Computed values

Within rev-vdW-DF2, the reaction Ru(MeCp)2* → Ru(cyclo[C(CH2)CHCHCHCH])(MeCp)* + H* on Ru(0001) precovered with 10.1 H per nm² (1.59 nm² cell) (remark: this method missed its lab check on clean surfaces' barriers; the search may have missed a lower arrangement of the layer; any barrier to entering the layer is left out) is found to have an apparent activation energy relative to the gas-phase reactant of -0.55 eV.